DFT results

RPBE//rev-vdW-DF2 gives the reaction 2 NiCp(NO)(g) + 5 [Al(CH3)2Cl]2(g) + 25/2 H2(g) → Ni2Al3(s) + 2 AlCp(g) + 5 Al(CH3)Cl2(g) + 15 CH4(g) + 2 NH3(g) + 2 H2O(g) (remark: this method missed its lab check, putting depositions too far uphill) an electronic reaction energy of -12.66 eV, a reaction free energy with each gas at 1 bar (200 °C) of -15.15 eV, a reaction free energy with each gas at 1 bar (300 °C) of -16.02 eV and a reaction free energy with each gas at 1 bar (400 °C) of -16.81 eV.